Er5Sb3 (Pnma); r2SCAN+rVV10; CIE L*: 68; redness (a*): 2; color parameter b*: -1; C* (CIELAB color): 2
Mg4Rh2Ag3 (P-3m1); DFT (r2SCAN); CIE L*: 81; redness (a*): 4; color parameter b*: 7; C* (CIELAB color): 8
HoNiSn (Pnma); DFT (r2SCAN); CIE L*: 72; redness (a*): 4; color parameter b*: 1; C* (CIELAB color): 4
Zr4IrPd3 (Pm); DFT (r2SCAN); CIE L*: 76; redness (a*): 0.00; color parameter b*: 4; C* (CIELAB color): 4
SrAg4As2 (R-3m); DFT (r2SCAN); CIE L*: 75; redness (a*): -2; color parameter b*: 5; C* (CIELAB color): 5
Pd8Au2As (P4/mmm); DFT (r2SCAN); CIE L*: 82; redness (a*): -1; color parameter b*: 4; C* (CIELAB color): 4
YTiRu2 (P4/mmm); DFT (r2SCAN); CIE L*: 79; redness (a*): -4; color parameter b*: 4; C* (CIELAB color): 6
Au5Zn4 (Immm); DFT (r2SCAN); CIE L*: 89; redness (a*): 2; color parameter b*: 11; C* (CIELAB color): 12
Bi5Sb2O12 (C2/m); DFT (r2SCAN); CIE L*: 45; redness (a*): 2; color parameter b*: -5; C* (CIELAB color): 5
LaMgCu (C2/m); DFT (r2SCAN); CIE L*: 82; redness (a*): -4; color parameter b*: 5; C* (CIELAB color): 7
Sr2Rh3AgSb4 (P-4m2); DFT (r2SCAN); CIE L*: 72; redness (a*): 1; color parameter b*: 19; C* (CIELAB color): 19
La5MgS8 (I-4); DFT (r2SCAN); CIE L*: 53; redness (a*): 1; color parameter b*: -7; C* (CIELAB color): 7
CaIrIn (Pnma); DFT (r2SCAN); CIE L*: 81; redness (a*): -2; color parameter b*: 0.00; C* (CIELAB color): 2
Ag2AsS3 (Imm2); DFT (r2SCAN); CIE L*: 57; redness (a*): 2; color parameter b*: -3; C* (CIELAB color): 3
YScAl3Si2 (Cm); DFT (r2SCAN); CIE L*: 80; redness (a*): 1; color parameter b*: -1; C* (CIELAB color): 2
Pd5AuBi4 (I4); DFT (r2SCAN); CIE L*: 87; redness (a*): 0.00; color parameter b*: 3; C* (CIELAB color): 3
PdPtGe2 (P2_1/m); DFT (r2SCAN); CIE L*: 78; redness (a*): -3; color parameter b*: 2; C* (CIELAB color): 4
Ca2Ni3AlSi4 (P-4m2); DFT (r2SCAN); CIE L*: 72; redness (a*): 5; color parameter b*: 7; C* (CIELAB color): 9
HfTe2 (P6_3mc); r2SCAN+rVV10; CIE L*: 72; redness (a*): 3; color parameter b*: 28; C* (CIELAB color): 28
La2Pt4CuSb3 (P-4m2); DFT (r2SCAN); CIE L*: 74; redness (a*): 0.00; color parameter b*: 2; C* (CIELAB color): 2
Mn6RuPt (P4/mmm); DFT (r2SCAN); CIE L*: 81; redness (a*): -1; color parameter b*: 3; C* (CIELAB color): 3
Cu4Au3 (Immm); DFT (r2SCAN); CIE L*: 84; redness (a*): 0.00; color parameter b*: 9; C* (CIELAB color): 9
Y2PdCu4Ga3 (P-4m2); DFT (r2SCAN); CIE L*: 83; redness (a*): 5; color parameter b*: 15; C* (CIELAB color): 16
Ca2GaBi2 (Cmc2_1); r2SCAN+rVV10; CIE L*: 75; redness (a*): 0.00; color parameter b*: -2; C* (CIELAB color): 2